Simulation summary

With PBE0-D3(BJ)/SMD//B3LYP-D4, we obtain for the aqueous cleavage of the Sn-O bond of Sn(OH)3-OSn(OH)2CH3 (a cluster model of a tin-oxo resist) by HF with H3O⁺ (3 further explicit waters, etchant at 1 mol/L, its parts already together, a path on which the metal first binds the new group) (remark: this method missed its lab check; the change with temperature is unreliable; the metal has fewer neighbors than in many solids, so may react far more easily than its film; the metal may hold too few waters; ωB97M-V's barriers on metals are below measured ones; forms with a further bridge, which can be much lower, were left out) a log10 k (Eyring, per bond, k in s⁻¹, 80 °C, 1 M preassociated etchant) of 6.6. Calculations on the aqueous cleavage of the Ge-S bond of Ge(OH)3-SGeH3 (a cluster model of sulfur-passivated germanium) by H2O2 (keeping its O-O bond) (3 further explicit waters, etchant at 1 mol/L, associative path) with ωB97M-V/C-PCM//B3LYP-D4 (remark: this method missed its lab check; the change with temperature is unreliable) yield a log10 of the Eyring rate constant per bond (s⁻¹) at 80 °C and 1 M etchant of -3.3. Calculations on the aqueous cleavage of the Si-O bond of Si(OH)3-OAl(OH)2(H2O) (a cluster model of a silicate of Al) by HF with H3O⁺ (3 further explicit waters, etchant at 1 mol/L, its parts already together, associative path) with PBE0-D3(BJ)/SMD//B3LYP-D4 (remark: this method missed its lab check; the change with temperature is unreliable; the metal has fewer neighbors than in many solids, so may react far more easily than its film; the metal may hold too few waters; forms with a further bridge, which can be much lower, were left out) yield a log10 k (Eyring, per bond, k in s⁻¹, 80 °C, 1 M preassociated etchant) of 4.6. With r2SCAN-D4/SMD//B3LYP-D4, we obtain for SiF3–OSi(OH)2F + H2O (aqueous Si–O cleavage, SiO2 cluster model) (3 further explicit waters, in pure water, associative path) (remark: this method missed its lab check; the change with temperature is unreliable) a decadic logarithm of the Eyring–Polanyi rate per bond in s⁻¹ at 80 °C in neat water of 9.1 and a decadic logarithm of the Eyring–Polanyi rate per bond in s⁻¹ at 160 °C in neat water of 8.1.